Computed values

- InGaZnO4 (amorphous), In atom (with a share of the trapped electrons; neighbours O at 2.13, 2.15 and 2.18 Å; nearest metal Ga at 2.95 Å; 4.61 Å from the defect) at interstitial H (charge -1; as a hydroxyl; nearest metals Ga at 2.2 Å, Ga at 2.5 Å, Ga at 2.7 Å, Zn at 2.8 Å and In at 3.0 Å): HSE06 ΔSCF on r2SCAN geometries (remark: not checked against measurements; a learned potential made the glass; metals trap two of the electrons, and in HSE06 such forms are almost never as stable as charge +1; includes a lasting rearrangement of the glass; without the cell's charged background, about 0.2 eV higher per unit of positive charge) In 3d binding energy relative to the average for indium in the defect-free film -0.37 eV